Calculated properties

Formula & Symmetry & System & Functional & Remark & Result \\
\hline
ordered W1.5Mo1.5BP & Amm2, orthorhombic & biaxial ε_∥ = +1%, (001) plane & DFT (PBEsol) & - & theoretical band gap E_g 0.00 eV \\
ordered Sn0.5Si1.5C3 & R3m, rhombohedral & with the lattice vectors of GeSi3C6 & GFN1-xTB (tight binding) & - & density of states within about 0.2 eV of the Fermi energy 0.456 states/eV per atom \\
La2Zr2O7 & Fd-3m, cubic & [001] axis strained uniaxially by +4.5% & DFT (PBE) & - & m_h* (harmonic average over directions) 0.819 mₑ; energy difference ΔE with respect to the unstrained lattice 18.50 meV per atom; σ_uniaxial (tensile > 0) 9.237 GPa \\
CdMg4S5 & R3m & - & DFT (r2SCAN) & - & theoretical band gap E_g 2.86 eV \\
Pd2NBr & P42, tetragonal & - & DFT (LDA) & - & density of states within about 0.4 eV of the Fermi energy 0.608 states/eV per atom \\
HfSnSeS3 & - & 2D sheet, in-plane uniaxial ε = +0.8%, ⊥ shortest lattice translation & DFT (PBE) & - & theoretical E_g (direct) 0.284 eV \\
Ga2Al3As5 & I-4m2 & - & revPBE+D3(BJ) & - & m_h* (harmonic average over directions) 0.193 mₑ \\
In5NP2As2 & R3m & - & PET-OMAD-S (machine-learned potential) & - & bulk modulus K 65 GPa \\
LuYO3 & P3m1, trigonal & at 10 GPa & HSE06@PBE & doubtful: the k-points may have missed a band edge, or a crossing of bands & theoretical band gap E_g 6.42 eV \\
MoReS4 & - & 2D sheet, ε_biax = +1.6% in plane & PET-OMAD-S (machine-learned potential) & - & lowest zone-center optical phonon frequency (negative if imaginary) 96.32 cm-1 \\
In2AlGaO6 & R3 & +2% biaxial strain in the (0001) plane & PET-OMat-S (machine-learned potential) & - & mean atomic volume 11.3 Å³ per atom \\
ordered Ba0.5Sr0.5TiO3 & Pm, monoclinic & biaxial ε_∥ = +1.2%, (001) plane & rigid-ion Morse (force field) & doubtful & energy difference ΔE with respect to the unstrained lattice 2.519 meV per atom; avg. in-plane stress (+ = tension) 2.637 GPa \\
TaRhCo2 & P4/mmm, tetragonal & biaxial ε_∥ = -0.75%, (100) plane & DFT (PBE) & - & density of states within about 0.2 eV of the Fermi energy 0.809 states/eV per atom; mean Fermi velocity ⟨v_F⟩ 3.130 10⁵ m/s; energy difference ΔE with respect to the unstrained lattice 1.745 meV per atom; avg. in-plane stress (+ = tension) -2.829 GPa \\
TiWO5 & Pmn21, orthorhombic & - & DFT (PBE) & - & longest W–neighbour distance in the first coordination sphere 2.144 Å \\
BaTiGa4 & P6/mmm, hexagonal & - & DFT (PBE) & - & total magnetic moment per atom 0.21 μ_B/atom \\
ordered Nb0.5Ta0.5 & Cmmm, orthorhombic & - & DFT (PBE) & - & mean atomic volume 18.2 Å³ per atom \\